Calculated properties

Formula; Space group; Functional; Remark; Mixing energy relative to Ag2MoO4 and Ag2WO4 in the Fd-3m structure [meV/atom]
Ag4MoO8W; F-43m; PET-OMat-S (machine-learned potential); doubtful: the cell and its end members may not have kept one structure; -0.101